Relaxed structures from a DFT study of interstitial Ni at the Si core of the Frank partial of vacancy type in SiC (P63mc)

They can include metastable forms and reference structures, such as a clean host or a free molecule. Learned potentials proposed many of the starting structures, and made any amorphous part.

The defect in the perfect supercell (C384NiSi384, charge +1, net moment 1 μB), relaxed in r2SCAN:
769
Lattice="15.992 -20.1532 0 15.992 20.1532 0 0 0 12.3107" pbc="T T T"
C 17.774 -15.729 0
C 10.66 -13.224 0
C 15.992 -13.224 0
C 21.324 -13.225 -0.001
Si 14.215 -12.59 -0.001
Si 19.549 -12.591 -0.001
C 8.884 -10.701 0
C 14.215 -10.699 0
C 19.546 -10.699 -0.001
Si 10.661 -10.075 0
Si 15.992 -10.074 0
Si 21.323 -10.077 0
C 10.662 -8.188 0
C 15.992 -8.188 0
C 21.322 -8.189 0
Si 7.11 -7.561 -0.001
Si 12.439 -7.557 0
Si 17.769 -7.557 0
Si 23.098 -7.559 0
C 7.112 -5.666 -0.001
C 12.44 -5.663 0
C 17.769 -5.663 0
C 23.098 -5.664 0
Si 5.338 -5.046 -0.001
Si 10.664 -5.04 -0.001
Si 15.992 -5.039 0
Si 21.32 -5.04 0
C 10.665 -3.151 0
C 15.992 -3.151 0
C 21.32 -3.151 0
Si 8.89 -2.521 -0.001
Si 14.216 -2.52 0
Si 19.543 -2.52 0
C 8.889 -0.626 -0.001
C 14.216 -0.625 0
C 19.543 -0.626 0
Si 10.666 -0.002 0
Si 15.992 -0.002 0
Si 21.316 -0.001 -0.001
C 5.337 1.889 -0.001
C 10.664 1.887 0
C 15.992 1.887 0
C 21.32 1.887 0
Si 7.116 2.521 -0.001
Si 12.441 2.518 0
Si 17.767 2.518 0
Si 23.093 2.52 -0.001
C 7.11 4.414 -0.001
C 12.439 4.412 0
C 17.768 4.412 0
C 23.098 4.414 0
Si 10.663 5.036 0
Si 15.992 5.035 0
Si 21.32 5.037 0
Si 26.647 5.045 -0.001
C 10.662 6.924 0
C 15.992 6.924 0
C 21.322 6.925 0
Si 8.885 7.556 0
Si 14.215 7.553 0
Si 19.545 7.554 -0.001
Si 24.874 7.559 0
C 14.215 9.448 0
C 19.546 9.449 -0.001
C 8.884 9.45 0
Si 10.66 10.071 0
Si 15.992 10.069 -0.001
Si 21.324 10.072 -0.001
C 10.659 11.961 -0.001
C 15.992 11.959 -0.001
C 17.774 14.48 -0.001
Si 15.102 -17.627 1.538
C 15.103 -15.739 1.538
Si 13.324 -15.108 1.539
Si 18.665 -15.105 1.538
C 13.326 -13.224 1.539
C 18.659 -13.222 1.538
Si 11.548 -12.592 1.539
Si 16.882 -12.591 1.538
C 11.55 -10.7 1.538
C 16.881 -10.699 1.539
C 22.211 -10.701 1.538
Si 7.996 -10.078 1.538
Si 13.326 -10.074 1.538
Si 18.658 -10.075 1.538
C 7.997 -8.19 1.538
C 13.327 -8.188 1.538
C 18.657 -8.188 1.539
C 23.987 -8.19 1.538
Si 9.774 -7.558 1.538
Si 15.104 -7.556 1.539
Si 20.434 -7.558 1.539
Si 25.763 -7.562 1.538
C 9.776 -5.664 1.538
C 15.104 -5.663 1.538
C 20.433 -5.663 1.539
C 25.763 -5.665 1.538
Si 8.001 -5.042 1.538
Si 13.328 -5.039 1.538
Si 18.656 -5.039 1.538
Si 23.984 -5.042 1.538
C 2.702 -3.184 1.538
C 8.002 -3.152 1.538
C 13.328 -3.151 1.538
C 18.656 -3.151 1.538
C 23.984 -3.152 1.539
C 29.303 -3.167 1.538
Si 6.229 -2.522 1.538
Si 11.553 -2.52 1.538
Si 16.879 -2.52 1.538
Si 22.205 -2.521 1.539
Si 27.529 -2.533 1.538
Ni 31.173 -0.912 1.539
C 1.015 -0.661 1.538
C 6.228 -0.626 1.538
C 11.552 -0.626 1.538
C 16.879 -0.626 1.538
C 22.205 -0.626 1.539
C 27.501 -0.631 1.538
Si 2.726 0.016 1.539
Si 8.006 -0.001 1.538
Si 13.329 -0.002 1.538
Si 18.654 -0.001 1.538
Si 23.976 0 1.539
Si 29.197 0.068 1.539
C 2.676 1.898 1.539
C 8 1.887 1.538
C 13.328 1.887 1.538
C 18.656 1.887 1.539
C 23.984 1.888 1.539
C 29.304 1.914 1.538
Si 4.458 2.528 1.538
Si 9.778 2.519 1.538
Si 15.104 2.518 1.538
Si 20.431 2.519 1.539
Si 25.755 2.523 1.539
C 4.447 4.419 1.538
C 9.775 4.413 1.538
C 15.104 4.412 1.538
C 20.433 4.413 1.538
C 25.763 4.415 1.539
Si 8 5.038 1.538
Si 13.327 5.035 1.538
Si 18.656 5.036 1.538
Si 23.983 5.039 1.539
C 7.997 6.926 1.538
C 13.327 6.924 1.538
C 18.657 6.924 1.538
C 23.987 6.926 1.538
Si 6.221 7.559 1.538
Si 11.55 7.554 1.538
Si 16.88 7.553 1.538
Si 22.209 7.556 1.538
C 11.549 9.449 1.538
C 16.881 9.448 1.538
C 22.212 9.45 1.538
Si 7.996 10.074 1.538
Si 13.326 10.069 1.538
Si 18.658 10.069 1.538
C 13.325 11.959 1.538
C 18.66 11.959 1.538
Si 15.103 12.585 1.538
Si 20.441 12.585 1.538
C 15.102 14.483 1.538
C 20.446 14.477 1.538
Si 13.319 15.093 1.538
Si 18.674 15.086 1.538
Si 16.933 17.56 1.538
C 15.999 -18.223 3.094
Si 17.791 -17.614 3.081
C 17.774 -15.729 3.077
Si 15.994 -15.107 3.079
C 10.66 -13.224 3.078
C 15.992 -13.224 3.077
C 21.324 -13.225 3.078
Si 14.215 -12.59 3.078
Si 19.549 -12.591 3.078
C 8.884 -10.701 3.077
C 14.215 -10.699 3.077
C 19.546 -10.699 3.078
Si 10.661 -10.075 3.077
Si 15.992 -10.074 3.077
Si 21.323 -10.077 3.078
C 10.662 -8.188 3.077
C 15.992 -8.188 3.077
C 21.322 -8.189 3.077
Si 7.11 -7.561 3.078
Si 12.439 -7.557 3.077
Si 17.769 -7.557 3.077
Si 23.098 -7.559 3.077
C 7.112 -5.666 3.078
C 12.44 -5.663 3.077
C 17.769 -5.663 3.077
C 23.098 -5.664 3.077
Si 5.338 -5.046 3.078
Si 10.664 -5.04 3.078
Si 15.992 -5.039 3.077
Si 21.32 -5.04 3.077
Si 26.649 -5.046 3.079
C 5.341 -3.155 3.079
C 10.665 -3.151 3.078
C 15.992 -3.151 3.077
C 21.32 -3.151 3.077
C 26.648 -3.152 3.08
Si 3.57 -2.528 3.081
Si 8.89 -2.521 3.078
Si 14.216 -2.52 3.077
Si 19.543 -2.52 3.077
Si 24.867 -2.522 3.079
C 3.573 -0.627 3.084
C 8.889 -0.626 3.078
C 14.216 -0.625 3.077
C 19.543 -0.626 3.077
C 24.863 -0.626 3.08
Si 5.352 0 3.081
Si 10.666 -0.002 3.078
Si 15.992 -0.002 3.077
Si 21.316 -0.001 3.078
Si 26.626 0.002 3.091
C 5.337 1.889 3.078
C 10.664 1.887 3.078
C 15.992 1.887 3.077
C 21.32 1.887 3.077
C 26.647 1.89 3.079
Si 7.116 2.521 3.078
Si 12.441 2.518 3.077
Si 17.767 2.518 3.077
Si 23.093 2.52 3.078
Si 28.414 2.539 3.089
C 7.11 4.414 3.078
C 12.439 4.412 3.077
C 17.768 4.412 3.077
C 23.098 4.414 3.077
C 28.427 4.423 3.08
Si 5.336 5.042 3.078
Si 10.663 5.036 3.077
Si 15.992 5.035 3.077
Si 21.32 5.037 3.077
Si 26.647 5.045 3.078
C 10.662 6.924 3.077
C 15.992 6.924 3.077
C 21.322 6.925 3.078
Si 8.885 7.556 3.078
Si 14.215 7.553 3.077
Si 19.545 7.554 3.078
Si 24.874 7.559 3.078
C 14.215 9.448 3.077
C 19.546 9.449 3.078
C 8.884 9.45 3.077
Si 10.66 10.071 3.077
Si 15.992 10.069 3.078
Si 21.324 10.072 3.078
C 10.659 11.961 3.078
C 15.992 11.959 3.078
C 21.325 11.96 3.079
Si 12.435 12.585 3.078
Si 17.772 12.584 3.078
C 12.434 14.481 3.08
C 17.774 14.48 3.078
Si 15.994 15.089 3.083
C 16 16.981 3.088
Si 14.195 17.583 3.11
Si 16.017 -20.059 3.234
C 30.161 -0.633 3.154
Si 15.093 -17.606 4.636
C 15.1 -15.725 4.621
Si 13.321 -15.103 4.62
Si 18.663 -15.108 4.619
C 13.325 -13.22 4.617
C 18.659 -13.223 4.617
Si 11.547 -12.591 4.617
Si 16.882 -12.591 4.617
C 11.549 -10.699 4.616
C 16.881 -10.699 4.616
C 22.211 -10.701 4.616
Si 7.996 -10.078 4.617
Si 13.326 -10.074 4.616
Si 18.658 -10.075 4.616
C 7.997 -8.19 4.617
C 13.327 -8.188 4.616
C 18.657 -8.188 4.616
C 23.987 -8.19 4.616
Si 9.774 -7.558 4.616
Si 15.104 -7.556 4.616
Si 20.433 -7.558 4.616
Si 25.763 -7.562 4.617
C 9.776 -5.664 4.617
C 15.104 -5.663 4.616
C 20.433 -5.663 4.616
C 25.762 -5.666 4.617
Si 8.001 -5.041 4.617
Si 13.328 -5.039 4.616
Si 18.656 -5.039 4.616
Si 23.984 -5.042 4.617
C 2.671 -3.152 4.617
C 8.002 -3.152 4.617
C 13.328 -3.151 4.616
C 18.656 -3.151 4.616
C 23.983 -3.152 4.617
C 29.305 -3.174 4.636
Si 6.229 -2.522 4.618
Si 11.553 -2.52 4.616
Si 16.879 -2.52 4.616
Si 22.205 -2.521 4.617
Si 27.529 -2.526 4.622
C 6.229 -0.626 4.619
C 11.553 -0.626 4.616
C 16.879 -0.626 4.616
C 22.204 -0.626 4.617
C 27.522 -0.626 4.626
Si 2.696 0.003 4.626
Si 8.006 -0.001 4.617
Si 13.329 -0.002 4.616
Si 18.654 -0.001 4.616
Si 23.975 -0.001 4.62
Si 29.28 0.015 4.648
C 2.672 1.89 4.618
C 8 1.887 4.617
C 13.328 1.887 4.616
C 18.656 1.887 4.616
C 23.983 1.888 4.617
C 29.312 1.898 4.62
Si 4.453 2.523 4.618
Si 9.778 2.519 4.617
Si 15.104 2.518 4.616
Si 20.43 2.519 4.616
Si 25.754 2.523 4.62
C 4.445 4.415 4.617
C 9.775 4.413 4.616
C 15.104 4.412 4.616
C 20.433 4.413 4.616
C 25.762 4.416 4.617
Si 8 5.038 4.617
Si 13.328 5.035 4.616
Si 18.656 5.036 4.616
Si 23.983 5.039 4.617
C 7.997 6.926 4.616
C 13.327 6.924 4.616
C 18.657 6.924 4.616
C 23.987 6.927 4.616
Si 6.221 7.558 4.617
Si 11.55 7.554 4.616
Si 16.88 7.553 4.616
Si 22.209 7.556 4.617
C 11.549 9.449 4.616
C 16.881 9.449 4.616
C 22.212 9.45 4.617
Si 7.996 10.074 4.616
Si 13.326 10.069 4.617
Si 18.658 10.071 4.617
C 13.325 11.958 4.617
C 18.659 11.96 4.617
Si 15.103 12.584 4.618
Si 20.437 12.591 4.617
C 15.1 14.479 4.62
C 20.437 14.487 4.616
Si 13.319 15.091 4.624
Si 18.662 15.106 4.617
Si 16.887 17.619 4.623
C 0.917 -0.63 4.658
Si 15.988 -20.149 6.178
C 15.99 -18.262 6.158
Si 17.773 -17.629 6.157
C 17.769 -15.737 6.155
Si 15.994 -15.105 6.158
C 10.66 -13.224 6.155
C 15.993 -13.221 6.156
C 21.324 -13.226 6.155
Si 14.215 -12.589 6.156
Si 19.548 -12.592 6.156
C 8.884 -10.701 6.155
C 14.215 -10.698 6.155
C 19.546 -10.7 6.155
Si 10.661 -10.075 6.155
Si 15.992 -10.074 6.155
Si 21.323 -10.077 6.155
C 10.662 -8.188 6.155
C 15.992 -8.187 6.155
C 21.322 -8.189 6.155
Si 7.109 -7.559 6.155
Si 12.439 -7.556 6.155
Si 17.769 -7.556 6.155
Si 23.098 -7.56 6.155
C 7.11 -5.664 6.155
C 12.44 -5.663 6.155
C 17.769 -5.663 6.155
C 23.097 -5.665 6.155
Si 5.335 -5.042 6.155
Si 10.664 -5.04 6.155
Si 15.992 -5.039 6.155
Si 21.32 -5.04 6.155
Si 26.647 -5.046 6.157
C 5.336 -3.152 6.155
C 10.665 -3.151 6.155
C 15.992 -3.151 6.155
C 21.319 -3.152 6.155
C 26.646 -3.155 6.158
Si 3.563 -2.523 6.157
Si 8.89 -2.521 6.155
Si 14.216 -2.52 6.155
Si 19.542 -2.52 6.155
Si 24.867 -2.522 6.157
C 3.567 -0.626 6.161
C 8.891 -0.626 6.155
C 14.216 -0.625 6.155
C 19.541 -0.626 6.155
C 24.865 -0.626 6.158
C 30.202 -0.626 6.158
Si 5.345 -0.001 6.158
Si 10.667 -0.002 6.155
Si 15.992 -0.002 6.155
Si 21.315 -0.001 6.155
Si 26.634 0.001 6.162
C 5.336 1.888 6.156
C 10.664 1.887 6.155
C 15.992 1.887 6.155
C 21.319 1.887 6.155
C 26.647 1.89 6.157
Si 7.115 2.52 6.156
Si 12.441 2.518 6.155
Si 17.767 2.518 6.155
Si 23.092 2.52 6.156
Si 28.418 2.53 6.161
C 7.11 4.413 6.155
C 12.439 4.412 6.155
C 17.768 4.412 6.155
C 23.097 4.414 6.155
C 28.426 4.42 6.157
Si 5.335 5.04 6.156
Si 10.664 5.036 6.155
Si 15.992 5.035 6.155
Si 21.319 5.037 6.155
Si 26.647 5.043 6.156
C 10.662 6.924 6.155
C 15.992 6.924 6.155
C 21.322 6.925 6.155
Si 8.886 7.556 6.155
Si 14.215 7.553 6.155
Si 19.545 7.555 6.155
Si 24.874 7.559 6.155
C 8.884 9.45 6.155
C 14.215 9.448 6.155
C 19.546 9.45 6.155
Si 10.66 10.071 6.155
Si 15.993 10.069 6.155
Si 21.323 10.074 6.155
C 10.659 11.96 6.155
C 15.993 11.959 6.156
C 21.324 11.963 6.155
Si 12.435 12.585 6.157
Si 17.77 12.59 6.155
C 12.432 14.48 6.16
C 17.769 14.488 6.155
Si 15.991 15.105 6.156
C 15.99 17 6.157
Si 14.211 17.626 6.161
Si 15.099 -17.625 7.694
C 15.102 -15.734 7.694
Si 13.324 -15.107 7.694
Si 18.661 -15.111 7.694
C 13.326 -13.222 7.694
C 18.658 -13.225 7.694
Si 11.548 -12.592 7.694
Si 16.883 -12.589 7.694
C 11.55 -10.699 7.694
C 16.881 -10.698 7.694
C 22.211 -10.702 7.694
Si 7.996 -10.077 7.694
Si 13.326 -10.074 7.694
Si 18.658 -10.075 7.694
C 7.997 -8.189 7.694
C 13.327 -8.187 7.694
C 18.657 -8.188 7.694
C 23.986 -8.191 7.694
Si 9.774 -7.558 7.694
Si 15.104 -7.556 7.694
Si 20.433 -7.558 7.694
Si 25.762 -7.563 7.694
C 9.775 -5.663 7.694
C 15.104 -5.663 7.694
C 20.433 -5.664 7.694
C 25.76 -5.667 7.694
Si 8 -5.041 7.694
Si 13.328 -5.039 7.694
Si 18.656 -5.039 7.694
Si 23.983 -5.042 7.694
C 2.667 -3.151 7.694
C 8.001 -3.152 7.694
C 13.329 -3.151 7.694
C 18.656 -3.151 7.694
C 23.982 -3.153 7.694
C 29.313 -3.155 7.694
Si 6.227 -2.521 7.694
Si 11.553 -2.52 7.694
Si 16.879 -2.52 7.694
Si 22.204 -2.521 7.694
Si 27.534 -2.524 7.694
C 0.893 -0.627 7.694
C 6.229 -0.626 7.694
C 11.553 -0.626 7.694
C 16.879 -0.626 7.694
C 22.203 -0.626 7.694
C 27.534 -0.626 7.694
Si 2.675 0.001 7.694
Si 8.006 -0.001 7.694
Si 13.329 -0.002 7.694
Si 18.654 -0.002 7.694
Si 23.974 -0.001 7.694
Si 29.305 0.002 7.694
C 2.667 1.888 7.694
C 8 1.887 7.694
C 13.328 1.887 7.694
C 18.655 1.887 7.694
C 23.982 1.888 7.694
C 29.314 1.891 7.694
Si 4.449 2.521 7.694
Si 9.778 2.519 7.694
Si 15.104 2.517 7.694
Si 20.43 2.519 7.694
Si 25.754 2.523 7.694
C 4.443 4.414 7.694
C 9.775 4.413 7.694
C 15.104 4.412 7.694
C 20.433 4.413 7.694
C 25.761 4.416 7.694
Si 7.999 5.037 7.694
Si 13.328 5.035 7.694
Si 18.656 5.036 7.694
Si 23.983 5.04 7.694
C 7.997 6.925 7.694
C 13.327 6.924 7.694
C 18.657 6.924 7.694
C 23.987 6.927 7.694
Si 6.221 7.558 7.694
Si 11.55 7.554 7.694
Si 16.88 7.553 7.694
Si 22.209 7.557 7.694
C 11.549 9.449 7.694
C 16.881 9.448 7.694
C 22.211 9.451 7.694
Si 7.996 10.074 7.694
Si 13.327 10.069 7.694
Si 18.658 10.072 7.694
C 13.326 11.958 7.694
C 18.658 11.962 7.694
Si 15.103 12.588 7.694
Si 20.436 12.592 7.694
C 15.101 14.486 7.694
C 20.436 14.489 7.694
Si 13.323 15.104 7.694
Si 18.66 15.11 7.694
Si 16.883 17.628 7.694
Si 15.988 -20.149 9.21
C 15.99 -18.262 9.23
Si 17.773 -17.629 9.231
C 17.769 -15.737 9.233
Si 15.994 -15.105 9.23
C 10.66 -13.224 9.233
C 15.993 -13.221 9.232
C 21.324 -13.226 9.232
Si 14.215 -12.589 9.232
Si 19.548 -12.592 9.232
C 8.884 -10.701 9.232
C 14.215 -10.698 9.233
C 19.546 -10.7 9.232
Si 10.661 -10.075 9.232
Si 15.992 -10.074 9.233
Si 21.323 -10.077 9.233
C 10.662 -8.188 9.232
C 15.992 -8.187 9.233
C 21.322 -8.189 9.233
Si 7.109 -7.559 9.232
Si 12.439 -7.556 9.233
Si 17.769 -7.556 9.233
Si 23.098 -7.56 9.233
C 7.11 -5.664 9.232
C 12.44 -5.663 9.233
C 17.769 -5.663 9.233
C 23.097 -5.665 9.233
Si 5.335 -5.042 9.232
Si 10.664 -5.04 9.232
Si 15.992 -5.039 9.233
Si 21.32 -5.04 9.233
Si 26.647 -5.046 9.231
C 5.336 -3.152 9.232
C 10.665 -3.151 9.232
C 15.992 -3.151 9.233
C 21.319 -3.152 9.233
C 26.646 -3.155 9.23
Si 3.563 -2.523 9.231
Si 8.89 -2.521 9.232
Si 14.216 -2.52 9.233
Si 19.542 -2.52 9.233
Si 24.867 -2.522 9.231
C 3.567 -0.626 9.227
C 8.891 -0.626 9.232
C 14.216 -0.625 9.233
C 19.541 -0.626 9.233
C 24.865 -0.626 9.23
C 30.202 -0.626 9.229
Si 5.345 -0.001 9.229
Si 10.667 -0.002 9.232
Si 15.992 -0.002 9.233
Si 21.315 -0.001 9.232
Si 26.634 0.001 9.226
C 5.336 1.888 9.232
C 10.664 1.887 9.233
C 15.992 1.887 9.233
C 21.319 1.887 9.233
C 26.647 1.89 9.231
Si 7.115 2.52 9.232
Si 12.441 2.518 9.233
Si 17.767 2.518 9.233
Si 23.092 2.52 9.232
Si 28.419 2.53 9.227
C 7.11 4.414 9.232
C 12.439 4.412 9.233
C 17.768 4.412 9.233
C 23.097 4.414 9.233
C 28.426 4.42 9.231
Si 5.335 5.04 9.232
Si 10.664 5.036 9.233
Si 15.992 5.035 9.233
Si 21.319 5.037 9.233
Si 26.647 5.043 9.232
C 10.662 6.924 9.233
C 15.992 6.924 9.233
C 21.322 6.925 9.233
Si 8.886 7.556 9.233
Si 14.215 7.553 9.233
Si 19.545 7.555 9.232
Si 24.874 7.559 9.232
C 8.884 9.45 9.233
C 14.215 9.448 9.233
C 19.546 9.45 9.232
Si 10.66 10.071 9.233
Si 15.993 10.069 9.232
Si 21.323 10.074 9.232
C 10.659 11.96 9.232
C 15.993 11.959 9.232
C 21.324 11.963 9.232
Si 12.435 12.585 9.23
Si 17.77 12.59 9.232
C 12.432 14.48 9.228
C 17.769 14.488 9.233
Si 15.991 15.105 9.231
C 15.99 17 9.231
Si 14.211 17.626 9.227
C 0.917 -0.63 10.729
Si 29.28 0.015 10.74
Si 15.093 -17.607 10.752
C 15.1 -15.725 10.767
Si 13.321 -15.103 10.768
Si 18.663 -15.108 10.769
C 13.325 -13.22 10.771
C 18.659 -13.223 10.771
Si 11.547 -12.591 10.771
Si 16.882 -12.591 10.771
C 11.549 -10.699 10.771
C 16.881 -10.699 10.772
C 22.211 -10.701 10.771
Si 7.996 -10.078 10.771
Si 13.326 -10.074 10.771
Si 18.658 -10.075 10.771
C 7.997 -8.19 10.771
C 13.327 -8.188 10.772
C 18.657 -8.188 10.771
C 23.987 -8.19 10.771
Si 9.774 -7.558 10.771
Si 15.104 -7.556 10.772
Si 20.433 -7.558 10.772
Si 25.763 -7.562 10.771
C 9.776 -5.664 10.771
C 15.104 -5.663 10.772
C 20.433 -5.663 10.772
C 25.762 -5.666 10.771
Si 8.001 -5.041 10.771
Si 13.328 -5.039 10.771
Si 18.656 -5.039 10.772
Si 23.984 -5.042 10.771
C 2.671 -3.152 10.771
C 8.002 -3.152 10.771
C 13.328 -3.151 10.771
C 18.656 -3.151 10.772
C 23.983 -3.152 10.771
C 29.305 -3.174 10.752
Si 6.229 -2.522 10.77
Si 11.553 -2.52 10.771
Si 16.879 -2.52 10.772
Si 22.205 -2.521 10.771
Si 27.529 -2.526 10.765
C 6.229 -0.626 10.768
C 11.553 -0.626 10.772
C 16.879 -0.626 10.772
C 22.204 -0.626 10.771
C 27.522 -0.626 10.762
Si 2.696 0.003 10.761
Si 8.006 -0.001 10.77
Si 13.329 -0.002 10.772
Si 18.654 -0.001 10.772
Si 23.975 -0.001 10.768
C 2.672 1.89 10.77
C 8 1.887 10.771
C 13.328 1.887 10.772
C 18.656 1.887 10.772
C 23.983 1.888 10.771
C 29.312 1.898 10.768
Si 4.453 2.523 10.77
Si 9.778 2.519 10.771
Si 15.104 2.518 10.772
Si 20.43 2.519 10.772
Si 25.754 2.523 10.768
C 4.445 4.415 10.771
C 9.775 4.413 10.771
C 15.104 4.412 10.771
C 20.433 4.413 10.772
C 25.762 4.416 10.771
Si 8 5.038 10.771
Si 13.328 5.035 10.771
Si 18.656 5.036 10.771
Si 23.983 5.039 10.771
C 7.997 6.926 10.771
C 13.327 6.924 10.771
C 18.657 6.924 10.771
C 23.987 6.927 10.771
Si 6.221 7.558 10.771
Si 11.55 7.554 10.771
Si 16.88 7.553 10.771
Si 22.209 7.556 10.771
C 11.549 9.449 10.771
C 16.881 9.449 10.771
C 22.212 9.45 10.771
Si 7.996 10.074 10.771
Si 13.326 10.069 10.771
Si 18.658 10.071 10.771
C 13.325 11.958 10.771
C 18.659 11.96 10.77
Si 15.102 12.584 10.769
Si 20.437 12.591 10.771
C 15.1 14.479 10.768
C 20.437 14.487 10.771
Si 13.319 15.091 10.764
Si 18.662 15.106 10.771
Si 16.888 17.619 10.765
Si 16.018 -20.059 12.154
C 30.162 -0.633 12.234
C 15.999 -18.224 12.294
Si 17.791 -17.614 12.306
Si 15.994 -15.107 12.309
Si 26.649 -5.046 12.309
C 5.341 -3.155 12.309
C 26.648 -3.152 12.308
Si 3.57 -2.528 12.307
Si 24.867 -2.522 12.309
C 3.573 -0.627 12.304
C 24.863 -0.626 12.308
Si 5.352 0 12.307
Si 26.626 0.002 12.296
C 26.646 1.89 12.308
Si 28.414 2.539 12.299
C 28.427 4.423 12.308
Si 5.336 5.042 12.309
C 21.325 11.96 12.309
Si 12.435 12.585 12.309
Si 17.772 12.584 12.309
C 12.434 14.481 12.307
Si 15.994 15.088 12.305
C 16 16.98 12.299
Si 14.195 17.583 12.278
